First-principles data

optB86b-vdW on r2SCAN geometries predicts that Os hopping between interstitial positions in titanium diboride (TiB2) (P6/mmm) (remark: not checked against measurements; may not be converged with the cell's size) has a solution energy at the highest saddle point, relative to bulk Os of 12.56 eV.